| Compound | Symmetry | Case | Functional | Theoretical band gap [eV] |
|---|---|---|---|---|
| Y2Ni3Cu | P63/mmc | (10-10) surface, 13.2 Å film | HSE06 | 0.00 |
| Cu<sub>4</sub>NiRh | P4/mmm | - | WC | 0.00 |
| Co<sub>3</sub>Ni<sub>3</sub>Pd(1 0 0) surface | I4mm | 5.0 Å film | WC | 0.00 |
| γ-MoNi<sub>3</sub> | - | - | r²SCAN | 0.00 |